Task: estimate the ωB97X-D3(BJ) result for the vapor-phase protolysis Rh(hfac)(CO)₂ + HCl -> RhCl(CO)₂ + Hhfac (Hhfac: hexafluoroacetylacetone (enol), hfac: hexafluoroacetylacetonate).
Answer: Rh-Cl distance (new bond in the first product) 2.24 Å, Rh-Cl Mayer bond order (new bond in the first product) 0.84, Hirshfeld charge on the Rh in the first product 0.27 e, H-O distance (new bond in the second product) 0.99 Å and H-O Mayer bond order (new bond in the second product) 0.88

Task: estimate the r2SCAN result for an O atom (bonded to 2 Ga; to 3 Ga without the defect; 1.58 Å from the defect) at interstitial H (charge +1; as a hydroxyl; nearest metals Ga at 2.3 Å, Zn at 2.4 Å, Zn at 2.4 Å, Ga at 2.7 Å and Ga at 3.0 Å) in non-crystalline In–Ga–Zn oxide with [In]:[Ga]:[Zn] = 1:4:1 (remark: such values missed their lab check; a learned potential made the glass; the sign means little, as η is near 1).
Answer: quadrupole coupling C_Q of ¹⁷O 4.01 MHz and field-gradient asymmetry η 0.99

Q: What does PBEsol on HSE06 geometries give for a Cr atom occupying a La lattice site (CrLa) in A-La₂O₃ (charge -2, spin 5/2, about C1 symmetry, nucleus: La with 7 O at 2.35 to 2.95 Å, 3.37 Å from the atom with the most spin, mean of 2 alike) (remark: this charge is never the stable one; the ground state is unsure)?
A: The net spin on the atom (in its Voronoi cell) is 0.032 electrons.

Q: What does r²SCAN+rVV10 give for polar orthorhombic (Pca21) Hf0.5Zr0.5O2 with La on 6.25% of the cation sites and W on 3.12% of the cation sites (stress-free, one quasi-random Zr15Hf14La2WO64 cell)?
A: The effective coordination number of W is 6.0, the mean bond length of W is 1.959 Å, the effective coordination number of O is 3.3 and the mean bond length of O is 2.134 Å.

Q: What does HSE06 give for the W-Zn pair (WIn–ZnGa) in InGaZnO₄ (P2/m, No. 10) (Ga and Zn ordered in rows, charge +1, spin 1/2, on the In site with 6 O at a mean 2.19 Å, about C1 symmetry, nucleus: Zn with 4 O at 1.96 to 2.04 Å, 3.61 Å from the atom with the most spin)?
A: The quadrupole coupling eQVzz/h of ⁶⁷Zn is 8.85 MHz, the field-gradient asymmetry η is 0.31, the net spin on the atom (in its Voronoi cell) is 0.002 electrons, the net s spin on the atom (in its PAW sphere) is 0.001 electrons and the net p spin on the atom (in its PAW sphere) is 0.001 electrons.

Task: estimate the PBEsol result for one adsorbed Mg atom on an Ru(101̄0) substrate.
Answer: distance to the nearest Ru atom (at the easiest hop's saddle) 2.50 Å, height above the clean surface's outermost atom (at the easiest hop's saddle) 1.73 Å, Bader charge (at the easiest hop's saddle) 1.20 e and magnitude of its Hirshfeld spin moment (at the easiest hop's saddle) 0.00 μB

Q: What does r²SCAN+rVV10 give for the etch step (*Si)2(*SiH)Si(NH2) + HBr(g) → (*Si)2(*SiH)SiBr + NH3(g) (HBr replacing NH2) on slab of Si(100)-(2×1) with one NH₂ and one H bonded to every dimer, NH₂ lining one side of the row and H the other (1.18 nm² surface cell) (remark: not checked against measurements; a proton is already shared or passed in the adsorbed state)?
A: The adsorption energy before reaction (negative if bound) is -1.07 eV.

Task: estimate the r2SCAN result for the W-vacancy pair (WHf–VHf) in monoclinic HfO₂ (P2₁/c, No. 14) (net magnetization 2 μB (q = +2), 1 μB (q = +1)) (remark: the same atoms are lower as another defect; the pair isn't bound at some charges; from an extrapolated curve; such values missed their lab check).
Answer: relaxation energy (charge +2, from the geometry of charge +1) 1.15 eV and Huang Rhys factor (charge +2, from the geometry of charge +1) 38

Task: estimate the PBEsol + harmonic transition-state theory on rescaled r²SCAN geometries and vibrations result for N diffusing interstitially in NbAl₃ (I4/mmm, No. 139) (easiest diffusion direction, lying in (001)) (remark: not checked against measurements).
Answer: log10 of the diffusivity in m²/s (100 °C) -23.8, log10 of the diffusivity in m²/s (400 °C) -15.8, log10 of the diffusivity in m²/s (800 °C) -12.0, activation energy of diffusion (Arrhenius slope at 400 °C) 1.34 eV and log10 of the diffusion prefactor D0 in m²/s (400 °C) -5.7

Task: estimate the harmonic transition-state theory on optB88-vdW//rev-vdW-DF2 result for the elementary step AlH(CH₃)₂* → Al(CH₃)₂* + H* on Al₃Ta(110) (Al termination) with N(CH₃)₂ pre-adsorbed at 3.6 per nm² (surface cell area 1.4 nm²) (remark: the same calculation in rev-vdW-DF2 missed its lab check on clean surfaces' barriers; the layer rearranges into a higher form than its reference, and a lower one may exist).
Answer: log10 of the backward rate constant in s⁻¹ (300 °C, per site at unit coverages) 6.8

Q: What does r²SCAN+rVV10 give for the removal of one surface atom as Cu(g) on initially bare Cu(100), after adsorbing 1.0 F per nm² (1.01 nm² cell) (remark: not checked against measurements; an upper bound)?
A: The removal energy (at the easiest site found, with any ligands taken from the surface) is 4.52 eV.

Q: What does transition-state theory with Eckart tunneling on PW6B95-D3(BJ)//ωB97X-D3(BJ) give for the bimolecular gas-phase exchange MoOCl₄ + GeH₄ → MoH(O)Cl₃ + GeH₃Cl (remark: not checked against measurements)?
A: The log10 of the rate constant in cm³ molecule⁻¹ s⁻¹ (100 °C, high-pressure limit) is -25.2, the log10 of the rate constant in cm³ molecule⁻¹ s⁻¹ (200 °C, high-pressure limit) is -22.6, the log10 of the rate constant in cm³ molecule⁻¹ s⁻¹ (300 °C, high-pressure limit) is -20.9 and the log10 of the rate constant in cm³ molecule⁻¹ s⁻¹ (400 °C, high-pressure limit) is -19.7.